Simulation summary

With DFT (r2SCAN), we obtain for a Ga atom (bonded to 4 O; 3.80 Å from the defect) at interstitial H (charge -1; as a hydroxyl; nearest metals Ga at 2.5 Å, In at 2.6 Å, In at 2.8 Å, In at 2.8 Å and In at 3.1 Å) in low-density non-crystalline InGaZnO$_4$ (mass density 5.24 g/cm³) (remark: not checked against measurements; a learned potential made the glass; metals trap two of the electrons, and in HSE06 such forms are almost never as stable as charge +1; without the cell's charged background, about 0.2 eV higher per unit of positive charge; with the core hole its sign may differ) an initial-state Ga 1s binding energy relative to the average for gallium in the defect-free film of 0.17 eV and a Ga 1s binding energy shift in the initial-state approximation, relative to the same atom without the defect of 0.07 eV.